Computed values

According to LDA, H₃OI [R3m, rhombohedral] (remark: doubtful: it relaxed to a cell whose proportions differ from the given one's by over 8%) has an atomic volume of 14.7 Å³/atom.
At the PBEsol level, AlGa₃P₂Sb₂ [C2, monoclinic] (under biaxial strain of -3% in the (100) plane, other dimensions fixed) shows a strain-induced change in total energy of 22.01 meV/atom and a mean in-plane stress σ∥ (positive = tensile) of -5.230 GPa.
At the mBEEF level, MgYPt₄ [F4̄3m, cubic] shows a N(E) within ~0.2 eV of EF of 0.441 states/eV per atom.
At the PBEsol level, BaCaPdO₄ [P2/m, monoclinic] (remark: doubtful) shows a hole effective mass (harmonic mean over directions) of 1.501 mₑ.